Computed values

According to PET-OMat-S (machine-learned potential), BaPb2F6 (Immm) (at 5 GPa) has a volume of 18 Å³ per atom.